Calculated properties

Compound; Case; Method; Remark; Log10 of the net rate per site in s⁻¹, ignoring competing reactions (150 °C); Log10 of the net rate per site in s⁻¹, ignoring competing reactions (250 °C); Log10 of the net rate per site in s⁻¹, ignoring competing reactions (350 °C)
W (110), bare; "reaction Mo(CO)6 → Mo(CO)6* (between the inhibitors) at a full inhibitor layer of bis(dimethylamino)dimethylsilane (bound by SiMe2(NMe2)2 → SiC4H12N* + C2H6N*; 1.3 per nm²), at a gas pressure of 10 Pa, in a 1.48 nm² simulation cell"; transition-state theory on rev-vdW-DF2//r²SCAN+rVV10; "not checked against measurements; from a constrained structure, not a true saddle; the inhibitors move aside, over an unknown barrier; the top may be a constrained point on the way into the layer; with estimated vibrations"; -3.5; -3.3; -3.1